Calculated properties

According to r2SCAN+rVV10, an F atom (in C5H4F3O2, which has no bond to the surface; bonded to C; one of 3 alike) of reacted trifluoroacetylacetone (enol) (split into C5H4F3O2 (with no bond to the surface) and H (on N)) on β-Si₃N₄(0001) termination carrying 6.0 NH₂ + 6.0 NH per nm² (areal coverage of 0.67 per square nanometer) (remark: other products may be lower) has a bond length F-C of 1.36 Å and a height above the adsorbate-free surface's top heavy atom of 2.3 Å.
According to r2SCAN+rVV10, NiSi(010) (Pnma, b < a and b < c) with 14.2 O atoms per nm² adsorbed on the clean surface (A = 1.13 nm² per surface cell) (remark: a rebuilt layer, which a real surface needn't reach; from a provisional projection; the starting surface has a lower form) has a mean O-Si ICOHP (added O bonded to 2 Si) of -8.61 eV and a mean O-Si bond order ICOBI (added O bonded to 2 Si) of 0.75.